Relaxed structures from a DFT study of interstitial W in MgZn3Se4 (P-43m)

They can include metastable forms and reference structures, such as a clean host or a free molecule. Learned potentials proposed many of the starting structures, and made any amorphous part.

A periodic cell (Mg12Se48WZn36, charge -1, net moment 3 μB), relaxed in r2SCAN:
97
Lattice="5.7376 11.4751 5.7376 5.7376 5.7376 -11.4751 -5.7376 11.4751 -5.7376" pbc="T T T"
Mg 0.082 17.293 -17.122
Zn 0.033 14.362 -14.35
Zn 2.787 17.28 -14.399
Se 1.505 15.734 -12.941
Se 4.262 24.425 -12.937
Mg 0.024 17.271 -11.602
Zn 2.928 8.621 -11.481
Zn 2.885 14.323 -11.491
Zn 2.885 20.084 -11.512
Se -1.811 16.087 -10.369
Se 1.597 12.778 -10.111
Se 4.346 9.989 -10.026
Se 7.209 12.954 -9.989
Se 4.281 15.743 -10.017
Se 1.45 18.661 -9.978
Se 4.283 21.477 -10.026
Zn 5.85 8.541 -8.703
Zn 0.091 14.058 -8.715
Zn 2.904 5.757 -8.595
Zn 2.94 11.392 -8.624
Zn 5.751 14.366 -8.594
Zn 8.632 17.248 -8.579
Zn 3.017 17.292 -8.614
Zn 5.825 20.134 -8.649
Zn 2.902 22.955 -8.626
W -0.219 16.5 -8.428
Se 4.295 7.291 -7.274
Se -1.464 12.761 -7.264
Se 1.487 10.005 -7.222
Se 7.201 10.002 -7.196
Se 4.271 12.944 -7.223
Se 7.216 15.766 -7.199
Se 4.379 18.776 -7.226
Se 1.506 21.506 -7.211
Se 7.281 21.49 -7.24
Se 4.306 24.407 -7.226
Se 1.783 16.11 -6.901
Zn -1.795 15.206 -6.815
Zn 2.883 8.611 -5.77
Mg 5.756 11.492 -5.754
Zn 2.884 20.065 -5.753
Mg 5.756 22.886 -5.783
Mg 0.054 5.755 -5.737
Zn -2.855 8.613 -5.746
Mg -0.008 11.437 -5.737
Zn 2.892 14.281 -5.697
Zn 8.629 14.369 -5.728
Mg 5.748 17.235 -5.732
Mg -0.069 17.289 -5.572
Se 1.426 7.326 -4.276
Se -1.506 10.033 -4.256
Se 4.266 10.04 -4.298
Se 1.438 12.94 -4.269
Se -4.135 13.036 -4.343
Se 7.226 12.95 -4.278
Se 4.287 15.747 -4.268
Se 10.031 15.758 -4.264
Se 7.238 18.697 -4.283
Se 4.282 21.453 -4.297
Se -1.517 15.721 -4.248
Se 1.478 18.762 -4.214
Zn 0.024 2.897 -2.869
Zn -2.812 5.764 -2.891
Zn -0.035 8.681 -2.878
Zn 5.749 8.698 -2.882
Zn 2.861 11.488 -2.882
Zn 5.742 14.35 -2.896
Zn -0.038 14.375 -2.882
Zn -2.861 17.191 -2.863
Zn 2.873 17.229 -2.882
Zn 5.753 20.075 -2.88
Zn 2.84 22.872 -2.885
Zn 2.742 5.854 -2.818
Zn -0.009 20.116 -2.818
Se 1.469 4.274 -1.48
Se -1.42 7.219 -1.48
Se 4.298 7.335 -1.457
Se 1.47 10.041 -1.465
Se -1.47 12.931 -1.47
Se 4.279 12.942 -1.489
Se 1.48 15.749 -1.486
Se 7.197 15.74 -1.518
Se 4.289 18.679 -1.469
Se 1.44 21.486 -1.427
Zn 8.552 14.26 -0.069
Mg 0.044 5.734 -0.016
Mg 0.002 11.496 0.001
Mg 5.737 11.474 -0.01
Zn 2.888 14.357 -0.029
Mg 0.012 17.217 -0.019
Zn 2.831 8.668 0.052
Se 1.505 12.946 1.446
Se 4.297 15.752 1.434
Se 4.274 10.035 1.488
Se 7.201 12.921 1.467
Se 1.484 18.676 1.456
Se 4.317 12.944 4.278

A periodic cell (Mg12Se48WZn36, net moment 4 μB), relaxed in r2SCAN:
97
Lattice="5.7376 11.4751 5.7376 5.7376 5.7376 -11.4751 -5.7376 11.4751 -5.7376" pbc="T T T"
Se 1.079 19.022 -16.112
Se 1.452 15.59 -12.927
Se 4.608 19.023 -12.567
Mg 0.085 17.227 -11.565
Zn 2.877 8.621 -11.477
Mg 0.003 11.481 -11.479
Zn 2.882 14.278 -11.457
Zn 2.883 20.191 -11.302
Se -1.42 15.797 -10.053
Se 4.171 10.112 -10.001
Se 1.437 12.954 -9.99
Se 4.252 15.73 -10
Se 1.462 18.702 -9.999
Se 7.213 18.696 -9.995
Se 4.275 21.599 -9.89
Zn 0.042 8.647 -8.612
Zn 5.594 8.702 -8.608
Zn -2.868 11.487 -8.619
Zn 2.807 11.531 -8.565
Zn -0.012 14.381 -8.632
Zn 5.726 14.353 -8.601
Zn 2.874 17.228 -8.612
Zn 8.595 17.236 -8.609
Zn 5.743 20.099 -8.596
Zn 5.712 25.746 -8.606
Zn 2.821 23.015 -8.544
Se 4.26 7.215 -7.217
Se 7.239 10.016 -7.222
Se 1.438 10.058 -7.169
Se -1.46 12.96 -7.228
Se 4.274 12.955 -7.199
Se 1.479 15.752 -7.218
Se 7.205 15.752 -7.213
Se 4.271 18.695 -7.213
Se 1.451 21.502 -7.189
Se 7.212 21.491 -7.205
Se 4.237 24.43 -7.159
Zn -2.853 14.427 -5.87
Zn 2.861 8.634 -5.768
Mg 5.747 17.228 -5.753
Mg 0.058 17.27 -5.782
Zn 2.889 20.118 -5.75
Zn 2.866 2.912 -5.711
Mg -0.083 11.485 -5.663
Mg 5.729 11.487 -5.734
Zn 2.873 14.35 -5.744
Zn 8.584 14.348 -5.735
Se 1.509 7.202 -4.317
Se -1.414 9.795 -4.324
Se 4.266 10.021 -4.282
Se 1.471 12.96 -4.274
Se 7.182 12.957 -4.27
Se 9.993 15.715 -4.256
Se -1.453 15.843 -4.285
Se 4.282 15.753 -4.299
Se 1.49 18.716 -4.285
Se 7.214 18.694 -4.282
Se 4.281 21.496 -4.27
W -2.756 13.677 -3.005
Zn 0.012 2.89 -2.861
Zn 2.933 5.796 -2.932
Zn 0.044 8.511 -2.856
Zn 5.738 8.645 -2.873
Zn -2.84 11.214 -2.913
Zn 2.866 11.485 -2.875
Zn 0.119 14.44 -2.878
Zn 5.713 14.356 -2.87
Zn 8.593 17.216 -2.883
Zn 2.931 17.265 -2.915
Zn 0.005 20.093 -2.886
Se 1.499 4.367 -1.563
Se -1.452 7.16 -1.458
Se 4.29 7.239 -1.474
Se 1.482 9.987 -1.492
Se 4.261 12.947 -1.47
Se 7.201 15.746 -1.479
Se 1.559 15.839 -1.487
Se -1.454 18.71 -1.455
Se 4.329 18.678 -1.519
Se 1.495 21.458 -1.483
Mg 0.02 5.71 0.006
Zn 2.884 8.62 -0.002
Mg 5.728 11.497 0.016
Zn 2.862 14.351 -0.01
Mg -0.005 17.192 -0.013
Mg 5.744 17.209 -0.007
Zn 2.867 19.982 -0.049
Mg 0.064 11.395 0.056
Se 1.454 7.238 1.453
Se 4.264 10.021 1.475
Se 7.207 12.962 1.473
Se 4.275 15.74 1.456
Se 1.457 18.643 1.454
Zn 2.867 5.844 2.867
Zn 2.877 17.199 2.856
Se 4.254 12.956 4.246
Mg 5.669 11.385 5.665

A periodic cell (Mg6Se24WZn18, charge -2, net moment 2 μB), relaxed in r2SCAN with forces of up to 0.16 eV/Å left:
49
Lattice="-5.7376 -5.7376 5.7376 -5.7376 5.7376 5.7376 -5.7376 0 -11.4751" pbc="T T T"
Se -7.277 1.27 -7.166
Mg -5.768 -0.05 -5.718
Zn -8.671 -2.859 -5.633
Se -9.985 -4.363 -4.241
Se -7.207 -1.464 -4.192
Se -4.309 1.434 -4.244
Se -10.204 1.265 -4.016
Zn -11.562 -2.966 -2.94
Zn -2.888 -0.04 -2.864
Zn -5.731 -2.858 -2.83
W -11.951 -0.509 -2.766
Zn -8.454 0.078 -2.783
Zn -11.427 3.004 -2.817
Zn -14.455 -0.074 -2.699
Se -7.181 -4.253 -1.421
Se -4.259 -1.483 -1.42
Se -7.102 1.54 -1.393
Se -9.926 4.337 -1.423
Se -9.789 -1.223 -1.252
Zn -13.334 -1.938 -1.154
Se -12.75 1.726 -1.248
Zn -8.648 -2.915 0.046
Mg -5.745 -0.033 0.043
Zn -8.643 2.834 0.007
Mg -11.553 -0.042 0.147
Se -7.246 4.299 1.412
Se -13.055 -1.581 1.493
Se -7.237 -1.474 1.5
Se -4.3 1.423 1.51
Se -10.012 1.482 1.535
Zn -11.497 -2.813 2.826
Zn -5.804 2.916 2.808
Zn -5.808 -2.86 2.897
Zn -2.888 -0.092 2.889
Zn -14.245 -0.015 2.881
Zn -8.613 0.003 2.905
Se -10.058 -1.474 4.215
Se -7.217 1.52 4.201
Se -7.242 -4.323 4.263
Se -4.294 -1.526 4.281
Se -4.463 4.161 4.334
Mg -5.691 0.059 5.637
Zn -8.705 -2.991 5.687
Mg -11.415 0.012 5.765
Zn -8.603 2.786 5.778
Mg -5.764 5.712 5.758
Se -7.61 -1.125 6.627
Se -7.232 4.239 7.202
Se -10.056 1.504 7.296

A periodic cell (Mg6Se24WZn18, charge -3, net moment 1 μB), relaxed in r2SCAN with forces of up to 0.12 eV/Å left:
49
Lattice="-5.7376 -5.7376 5.7376 -5.7376 5.7376 5.7376 -5.7376 0 -11.4751" pbc="T T T"
Se -10.001 -1.583 -7.156
Se -7.381 1.198 -7.095
Mg -11.435 5.65 -5.774
Mg -5.836 -0.125 -5.674
Zn -9.927 -1.966 -4.412
Se -4.289 1.394 -4.293
Se -9.968 -4.525 -4.238
Se -7.287 -1.53 -4.177
Se -10.13 1.422 -4.108
W -11.614 -0.679 -2.875
Zn -2.859 -0.052 -2.896
Zn -11.598 -3.218 -2.837
Zn -5.778 -2.84 -2.823
Zn -14.242 -0.012 -2.768
Zn -8.501 0.102 -2.842
Zn -11.492 2.921 -2.81
Se -4.262 -1.464 -1.449
Se -12.901 1.591 -1.408
Se -7.102 1.583 -1.441
Se -9.982 4.28 -1.393
Zn -13.205 -1.943 -1.256
Se -9.651 -1.116 -1.089
Zn -8.579 -2.956 0.025
Mg -5.776 -0.018 -0.006
Zn -8.62 2.849 0.013
Mg -11.562 0.047 0.057
Se -12.997 -1.568 1.412
Se -4.268 1.409 1.441
Se -7.19 4.289 1.404
Se -7.198 -1.49 1.497
Se -10.024 1.521 1.534
Zn -11.468 -2.82 2.754
Zn -5.706 2.908 2.785
Zn -5.726 -2.833 2.901
Zn -2.953 -0.158 2.882
Zn -14.265 -0.124 2.884
Zn -8.581 0.024 2.862
Se -7.189 -4.35 4.226
Se -10.022 -1.489 4.155
Se -7.164 1.538 4.178
Se -4.306 4.219 4.213
Se -12.9 1.403 4.306
Zn -8.651 -2.997 5.624
Mg -5.67 0.026 5.658
Zn -8.587 2.82 5.731
Mg -11.344 -0.016 5.753
Se -7.664 -1.103 6.635
Se -10.009 1.522 7.243
Se -7.227 4.254 7.163

A periodic cell (Mg6Se24WZn18, charge +4, net moment 2 μB), relaxed in r2SCAN with forces of up to 0.11 eV/Å left:
49
Lattice="-5.7376 -5.7376 5.7376 -5.7376 5.7376 5.7376 -5.7376 0 -11.4751" pbc="T T T"
Se -7.197 -1.461 -9.933
Se -7.208 1.492 -7.176
Zn -8.82 -2.693 -5.983
Zn -8.682 2.887 -5.797
Mg -5.757 0.046 -5.71
Se -9.872 -4.273 -4.29
Se -7.211 -1.624 -4.271
Se -9.998 1.496 -4.259
Se -12.932 -1.441 -4.245
Zn -8.621 0.062 -2.868
Zn -11.491 2.856 -2.874
Zn -11.544 -2.842 -2.846
Zn -2.829 0.071 -2.845
Zn -5.495 -2.715 -2.632
Se -9.863 -1.597 -1.607
Se -7.225 1.506 -1.505
Se -10.125 4.185 -1.357
Se -4.18 -1.331 -1.337
Se -12.991 1.442 -1.301
Mg -11.286 -0.198 -0.23
Mg -5.776 0.084 0.045
Zn -8.586 2.875 0
Zn -8.623 -2.86 0.062
Se -7.25 -1.439 1.449
Se -10.024 -4.255 1.483
Se -12.936 -1.287 1.454
Se -10.212 1.437 1.481
W -12.949 1.478 1.467
Se -4.271 1.518 1.478
Se -7.278 4.271 1.482
Zn -5.785 -2.865 2.837
Zn -2.865 0.073 2.838
Zn -5.78 2.858 2.845
Zn -11.409 -2.841 2.927
Zn -8.613 -0.071 2.956
Zn -14.495 -0.221 3.069
Se -4.39 -1.323 4.175
Se -12.908 1.446 4.167
Se -7.281 1.51 4.233
Se -7.179 -4.224 4.299
Se -10.011 -1.476 4.319
Se -4.329 4.247 4.268
Mg -5.816 0.094 5.747
Mg -5.774 5.693 5.715
Zn -8.583 -2.873 5.769
Mg -11.437 -0.047 5.814
Zn -8.578 2.868 5.799
Se -10.002 1.493 7.244
Zn -8.712 -0.087 8.595

A periodic cell (Mg6Se24WZn18, net moment 4 μB), relaxed in r2SCAN with forces of up to 0.16 eV/Å left:
49
Lattice="-5.7376 -5.7376 5.7376 -5.7376 5.7376 5.7376 -5.7376 0 -11.4751" pbc="T T T"
Se -7.408 1.124 -7.037
Mg -5.729 -0.111 -5.674
Mg -11.441 5.699 -5.724
Zn -8.768 -2.781 -5.56
Se -4.295 1.44 -4.262
Se -12.921 4.215 -4.287
Se -10.092 -4.29 -4.164
Se -7.224 -1.494 -4.168
Se -10.185 1.234 -4.035
Zn -2.87 -0.008 -2.871
Zn -5.74 -2.843 -2.776
Zn -8.432 0.082 -2.767
Zn -11.514 2.868 -2.795
Zn -11.693 -3.191 -2.683
W -11.723 -0.626 -2.691
Se -7.229 -4.302 -1.479
Se -9.994 4.235 -1.45
Se -4.27 -1.421 -1.442
Se -7.091 1.585 -1.433
Se -13.033 1.559 -1.343
Zn -13.358 -2.114 -1.074
Se -9.74 -1.174 -1.137
Mg -5.753 0.01 0.027
Zn -8.587 2.87 0.014
Zn -8.574 -2.967 0.067
Mg -11.529 0.101 0.232
Se -13.038 -1.54 1.415
Se -7.202 4.316 1.44
Se -7.223 -1.46 1.484
Se -4.259 1.434 1.494
Se -9.987 1.567 1.557
Zn -11.462 -2.79 2.79
Zn -2.919 -0.157 2.827
Zn -5.707 2.934 2.799
Zn -5.826 -2.865 2.882
Zn -14.353 -0.057 2.852
Zn -8.585 0.032 2.87
Se -10.008 -1.452 4.209
Se -7.19 1.576 4.179
Se -7.204 -4.321 4.283
Se -4.339 -1.535 4.273
Mg -5.72 0.103 5.588
Zn -8.705 -2.986 5.652
Mg -11.45 0.004 5.71
Zn -8.594 2.886 5.7
Se -7.532 -1.164 6.813
Se -10.09 1.59 7.153
Zn -8.767 0.145 8.574
Se -9.996 -1.441 9.957

A periodic cell (Mg6Se24WZn18), relaxed in r2SCAN with forces of up to 0.30 eV/Å left:
49
Lattice="-5.7376 -5.7376 5.7376 -5.7376 5.7376 5.7376 -5.7376 0 -11.4751" pbc="T T T"
Zn -8.578 -0.041 -8.632
Se -7.358 1.302 -7.036
Mg -11.246 0.2 -5.951
Mg -11.517 -5.688 -5.693
Mg -5.738 -0.034 -5.685
Zn -8.701 -2.862 -5.619
Se -10.058 -4.275 -4.173
Se -7.189 -1.502 -4.217
Se -4.299 1.449 -4.22
Se -10.32 1.164 -3.807
W -12.079 -0.573 -2.897
Zn -2.891 -0.066 -2.869
Zn -11.595 -3.063 -2.682
Zn -8.416 -0.022 -2.738
Zn -11.504 3.074 -2.741
Se -7.211 -4.233 -1.45
Se -4.258 -1.48 -1.412
Se -7.112 1.53 -1.421
Se -9.933 4.349 -1.424
Se -9.908 -1.346 -1.33
Se -12.83 1.604 -1.316
Zn -13.413 -1.886 -1.053
Mg -5.721 -0.002 0.042
Zn -8.61 2.858 -0.007
Zn -8.627 -2.934 0.077
Mg -11.473 0.018 0.167
Se -7.226 4.294 1.425
Se -13.043 -1.51 1.451
Se -7.222 -1.46 1.478
Se -9.962 1.509 1.528
Se -4.269 1.484 1.503
Zn -11.512 -2.808 2.803
Zn -5.784 2.934 2.822
Zn -5.78 -2.861 2.86
Zn -14.295 0.023 2.858
Zn -8.583 0.007 2.882
Zn -11.445 2.87 2.915
Se -7.233 -4.312 4.214
Se -4.23 -1.524 4.217
Se -10.072 -1.422 4.209
Se -7.205 1.519 4.224
Se -4.452 4.192 4.397
Zn -8.821 -3.033 5.521
Mg -11.483 0.038 5.744
Zn -8.598 2.82 5.774
Se -7.216 -1.454 6.583
Se -10.029 1.47 7.249
Se -7.214 4.263 7.194
Zn -8.826 -0.057 8.748

A periodic cell (Mg6Se24WZn18, net moment 2 μB), relaxed in r2SCAN with forces of up to 0.22 eV/Å left:
49
Lattice="-5.7376 -5.7376 5.7376 -5.7376 5.7376 5.7376 -5.7376 0 -11.4751" pbc="T T T"
Se -7.348 1.247 -7.107
Mg -5.771 -0.04 -5.674
Zn -8.678 -2.854 -5.595
Se -10.01 -4.35 -4.215
Se -7.225 -1.486 -4.182
Se -4.304 1.449 -4.228
Se -10.214 1.274 -4.034
Zn -2.883 -0.016 -2.853
Zn -11.558 -3.135 -2.755
Zn -5.742 -2.841 -2.783
Zn -8.477 0.067 -2.795
Zn -11.478 3.013 -2.831
W -11.721 -0.627 -2.72
Se -7.223 -4.275 -1.452
Se -4.271 -1.444 -1.428
Se -7.136 1.548 -1.417
Se -12.921 1.553 -1.448
Se -9.996 4.298 -1.407
Zn -13.322 -1.955 -1.112
Se -9.778 -1.19 -1.145
Mg -17.197 -0.009 -0.014
Mg -5.763 -0.007 0.031
Zn -8.632 2.853 0.015
Zn -8.581 -2.969 0.091
Mg -11.6 0.002 0.245
Se -7.247 4.299 1.443
Se -13.088 -1.597 1.483
Se -7.233 -1.461 1.503
Se -4.289 1.447 1.492
Se -10.042 1.528 1.538
Zn -11.488 -2.81 2.838
Zn -2.886 -0.092 2.836
Zn -5.761 2.929 2.803
Zn -5.79 -2.86 2.876
Zn -14.315 -0.055 2.89
Zn -8.628 0.027 2.875
Se -10.042 -1.441 4.244
Se -7.207 1.53 4.195
Se -7.219 -4.283 4.271
Se -4.26 -1.553 4.259
Se -4.331 4.247 4.252
Zn -8.754 -2.985 5.636
Mg -5.649 0.088 5.561
Mg -11.485 0.009 5.747
Zn -8.601 2.853 5.718
Se -7.431 -1.232 6.832
Se -10.056 1.529 7.19
Se -7.209 4.261 7.156
Zn -8.769 0.042 8.639

A periodic cell (Mg12Se48WZn36), relaxed in r2SCAN with forces of up to 0.11 eV/Å left:
97
Lattice="5.7376 11.4751 5.7376 5.7376 5.7376 -11.4751 -5.7376 11.4751 -5.7376" pbc="T T T"
Mg 0.042 17.281 -17.113
Zn 0.007 14.367 -14.37
Zn 2.86 22.919 -14.32
Se 1.542 15.722 -13.012
Se 4.247 12.952 -12.9
Se 4.26 18.658 -12.94
Se 4.248 24.413 -12.93
Mg 0.156 17.381 -11.767
Zn 2.876 8.616 -11.461
Zn 2.888 20.104 -11.523
Mg 0.014 11.488 -11.445
Mg 5.688 11.467 -11.443
Zn 2.82 14.348 -11.448
Se -1.369 15.858 -10.489
Se 4.226 10.029 -9.974
Se 7.186 12.916 -9.981
Se 4.302 15.745 -10.047
Se 1.439 18.669 -9.966
Se 4.266 21.477 -10.016
Se 1.426 12.981 -9.935
Zn 5.774 8.568 -8.702
Zn 0.014 8.605 -8.57
Zn 2.822 11.462 -8.575
Zn 5.719 14.345 -8.601
Zn 8.593 17.205 -8.585
Zn 3.071 17.316 -8.649
Zn 5.799 20.134 -8.623
Zn 2.913 23 -8.638
Zn -0.2 14.146 -8.499
W -0.483 16.737 -8.395
Se 4.227 7.28 -7.276
Se 1.469 9.986 -7.151
Se 7.167 9.998 -7.198
Se 4.214 12.984 -7.201
Se 7.185 15.732 -7.205
Se 1.633 15.962 -7.197
Se 9.977 18.641 -7.173
Se 4.353 18.761 -7.19
Se 7.229 21.515 -7.192
Se 1.55 21.566 -7.178
Se 4.304 24.424 -7.22
Se -1.588 12.792 -7.087
Zn -1.914 15.307 -6.737
Mg 5.72 11.511 -5.768
Mg 0.015 5.736 -5.695
Zn -2.86 8.627 -5.716
Zn 2.866 8.56 -5.7
Mg -0.008 11.437 -5.696
Zn 8.601 14.348 -5.733
Mg 5.753 17.219 -5.729
Zn 2.903 20.102 -5.713
Zn 2.861 14.32 -5.641
Mg 0.009 17.22 -5.546
Se 4.261 10.045 -4.295
Se -4.211 13.013 -4.31
Se 7.191 12.953 -4.275
Se 9.998 15.748 -4.275
Se 4.261 15.768 -4.257
Se 7.199 18.69 -4.259
Se 1.497 7.168 -4.193
Se -1.457 9.986 -4.228
Se 1.44 12.937 -4.233
Se -1.506 15.722 -4.227
Se 1.516 18.741 -4.208
Se 4.288 21.486 -4.238
Zn -2.92 11.538 -2.959
Zn -2.861 5.768 -2.864
Zn 5.822 8.812 -2.886
Zn 5.719 14.346 -2.874
Zn 8.605 17.206 -2.881
Zn 2.662 5.539 -2.752
Zn -0.022 8.574 -2.843
Zn 2.882 11.481 -2.846
Zn -0.037 14.357 -2.849
Zn 2.888 17.238 -2.822
Zn -0.005 20.091 -2.803
Zn 2.834 22.893 -2.841
Se 1.507 9.966 -1.469
Se 4.269 12.948 -1.454
Se 1.471 15.748 -1.471
Se 7.179 15.748 -1.483
Se 4.471 7.366 -1.443
Se 4.291 18.689 -1.425
Se 1.432 21.481 -1.411
Se 1.301 4.139 -1.349
Zn 8.519 14.251 -0.078
Mg 0.038 11.474 -0.034
Mg 5.738 11.487 0.02
Zn 2.857 14.357 0.001
Mg 0.001 17.213 -0.004
Zn 2.83 8.615 0.102
Se 4.28 10.007 1.492
Se 1.477 12.939 1.467
Se 7.201 12.943 1.502
Se 4.25 15.745 1.475
Se 1.467 18.68 1.461
Zn 5.663 14.31 2.881

A periodic cell (Mg6Se24WZn18, charge -2, net moment 2 μB), relaxed in r2SCAN with forces of up to 0.18 eV/Å left:
49
Lattice="-5.7376 -5.7376 5.7376 -5.7376 5.7376 5.7376 -5.7376 0 -11.4751" pbc="T T T"
Se -9.996 -1.613 -7.158
Se -7.351 1.169 -7.119
Mg -5.816 -0.124 -5.662
Zn -9.851 -2.018 -4.447
Se -9.933 -4.562 -4.289
Se -4.29 1.411 -4.281
Se -7.277 -1.523 -4.168
Se -10.105 1.389 -4.11
Zn -11.533 -3.284 -2.858
W -11.526 -0.749 -2.875
Zn -2.874 -0.012 -2.869
Zn -11.481 2.933 -2.856
Zn -5.785 -2.834 -2.801
Zn -8.43 0.141 -2.825
Se -12.879 1.435 -1.57
Se -7.217 -4.323 -1.459
Se -4.275 -1.446 -1.449
Se -7.077 1.601 -1.41
Se -9.995 4.252 -1.393
Zn -13.182 -2.008 -1.269
Se -9.658 -1.087 -1.084
Zn -8.589 -2.955 0.032
Mg -5.764 -0.013 0.023
Zn -8.62 2.847 0.031
Mg -11.588 0.053 0.117
Se -12.986 -1.606 1.417
Se -7.212 4.295 1.444
Se -7.228 -1.467 1.505
Se -4.256 1.412 1.468
Se -10.047 1.532 1.541
Zn -11.431 -2.805 2.79
Zn -5.703 2.905 2.788
Zn -5.79 -2.817 2.926
Zn -14.28 -0.163 2.87
Zn -2.943 -0.177 2.882
Zn -8.605 0.051 2.869
Se -10.003 -1.459 4.217
Se -7.168 1.541 4.19
Se -4.249 4.226 4.186
Se -7.206 -4.32 4.275
Mg -5.628 0.057 5.616
Zn -8.654 -2.958 5.689
Mg -11.441 -0.006 5.729
Zn -8.599 2.845 5.709
Mg -5.694 5.635 5.679
Se -7.595 -1.072 6.765
Se -7.226 4.244 7.146
Se -10.109 1.582 7.171
Zn -8.726 0.106 8.601

A periodic cell (Mg6Se24WZn18, net moment 4 μB), relaxed in r2SCAN with forces of up to 0.15 eV/Å left:
49
Lattice="-5.7376 -5.7376 5.7376 -5.7376 5.7376 5.7376 -5.7376 0 -11.4751" pbc="T T T"
Zn -8.618 -0.181 -8.589
Se -10.025 -1.623 -7.149
Se -7.501 1.128 -6.924
Mg -5.763 -0.161 -5.704
Zn -9.569 -2.128 -4.735
Se -4.3 1.417 -4.319
Se -12.911 4.201 -4.288
Se -7.247 -1.523 -4.157
Se -10.165 -4.389 -4.09
Se -10.069 1.218 -4.138
Zn -2.892 -0.013 -2.898
Zn -11.472 2.784 -2.878
Zn -5.772 -2.863 -2.762
W -11.519 -0.716 -2.846
Zn -8.302 0.151 -2.754
Zn -11.74 -3.296 -2.599
Se -12.9 1.281 -1.578
Se -7.239 -4.332 -1.482
Se -4.287 -1.417 -1.461
Se -10.012 4.184 -1.475
Se -7.034 1.649 -1.396
Zn -13.306 -2.059 -1.115
Se -9.634 -1.126 -1.132
Mg -5.737 0.012 0.043
Zn -8.584 2.894 0.03
Zn -8.549 -2.965 0.059
Mg -11.462 0.098 0.186
Se -12.996 -1.521 1.377
Se -7.185 4.325 1.445
Se -7.209 -1.459 1.504
Se -4.219 1.413 1.513
Se -9.992 1.588 1.557
Zn -11.429 -2.798 2.747
Zn -5.673 2.934 2.783
Zn -5.835 -2.869 2.926
Zn -14.336 -0.102 2.864
Zn -8.586 0.051 2.859
Se -9.996 -1.455 4.189
Se -7.196 1.611 4.154
Se -7.228 -4.344 4.275
Mg -5.705 0.117 5.491
Zn -8.694 -2.981 5.654
Mg -11.446 -0.008 5.689
Zn -8.6 2.911 5.687
Mg -5.71 5.677 5.71
Se -7.526 -1.132 6.769
Se -10.135 1.631 7.105
Zn -8.828 0.139 8.45
Se -9.951 -1.431 9.92

A periodic cell (Mg6Se24WZn18, charge -4), relaxed in r2SCAN:
49
Lattice="-5.7376 -5.7376 5.7376 -5.7376 5.7376 5.7376 -5.7376 0 -11.4751" pbc="T T T"
Se -7.321 1.23 -7.169
Se -10.043 -1.534 -7.13
Mg -5.853 -0.174 -5.72
Mg -11.386 5.56 -5.748
Zn -9.867 -1.915 -4.439
Se -10.036 1.696 -4.442
Se -9.949 -4.514 -4.268
Se -4.326 1.306 -4.257
Se -7.283 -1.463 -4.123
Zn -8.858 0.119 -2.952
Zn -11.506 -3.132 -2.853
W -11.488 -0.602 -2.864
Zn -2.871 -0.094 -2.875
Zn -11.497 2.674 -2.854
Zn -5.81 -2.831 -2.808
Zn -14.086 0.157 -2.787
Se -7.222 1.52 -1.511
Se -4.301 -1.463 -1.416
Se -10.009 4.22 -1.444
Zn -13.127 -1.886 -1.283
Se -12.955 1.726 -1.25
Se -9.59 -1.111 -0.934
Mg -5.898 -0.04 -0.025
Zn -8.621 2.844 -0.006
Zn -8.649 -3.04 0.06
Mg -11.531 0.094 0.05
Se -12.94 -1.534 1.409
Se -4.322 1.36 1.423
Se -7.185 4.269 1.408
Se -7.207 -1.55 1.549
Se -10.023 1.547 1.567
Zn -11.502 -2.872 2.787
Zn -5.667 2.911 2.805
Zn -5.719 -2.872 2.948
Zn -2.954 -0.156 2.881
Zn -14.285 -0.149 2.875
Zn -8.608 -0.007 2.87
Se -7.161 -4.431 4.25
Se -10.013 -1.551 4.186
Se -7.201 1.557 4.17
Se -12.907 1.371 4.321
Zn -8.582 -3.054 5.68
Mg -5.716 0.094 5.695
Zn -8.605 2.853 5.739
Mg -11.326 -0.041 5.758
Se -7.644 -1.127 6.676
Se -9.999 1.522 7.242
Se -7.227 4.221 7.196
Se -9.946 -1.449 9.864

A periodic cell (Mg6Se24WZn18, charge -4, net moment 2 μB), relaxed in r2SCAN with forces of up to 0.11 eV/Å left:
49
Lattice="-5.7376 -5.7376 5.7376 -5.7376 5.7376 5.7376 -5.7376 0 -11.4751" pbc="T T T"
Se -7.435 1.164 -7.068
Mg -11.378 5.524 -5.762
Mg -5.869 -0.181 -5.675
Zn -9.851 -2.02 -4.551
Se -4.28 1.364 -4.326
Se -9.988 -4.578 -4.21
Se -7.272 -1.416 -3.994
Se -10.256 1.464 -4.049
W -11.52 -0.791 -2.957
Zn -2.851 -0.086 -2.943
Zn -11.592 -3.305 -2.815
Zn -5.745 -2.872 -2.829
Zn -8.659 0.111 -2.759
Zn -11.663 2.784 -2.617
Zn -13.75 0.456 -2.509
Se -4.247 -1.471 -1.468
Se -7.137 1.583 -1.461
Zn -13.256 -1.914 -1.353
Se -9.977 4.269 -1.394
Se -9.769 -1.168 -1.021
Se -13.181 2.205 -0.875
Mg -11.765 0.22 -0.143
Zn -8.556 -3.009 -0.042
Mg -5.79 -0.026 -0.049
Zn -8.618 2.854 0.019
Se -12.961 -1.543 1.362
Se -7.203 -1.524 1.443
Se -4.251 1.4 1.354
Se -7.154 4.255 1.39
Se -10.054 1.488 1.472
Zn -11.47 -2.829 2.716
Zn -5.694 -2.892 2.813
Zn -2.973 -0.144 2.826
Zn -8.61 0.004 2.805
Zn -5.627 2.884 2.781
Zn -14.241 -0.176 2.879
Se -9.982 -1.542 4.13
Se -7.192 1.532 4.137
Se -7.101 -4.459 4.157
Se -4.423 -1.463 4.234
Se -12.832 1.339 4.309
Zn -8.48 -3.051 5.534
Mg -5.809 0.015 5.696
Zn -8.582 2.834 5.713
Mg -11.236 -0.066 5.785
Se -7.718 -1.211 6.752
Se -9.897 1.495 7.249
Se -7.224 4.214 7.188
Se -9.969 -1.459 9.852
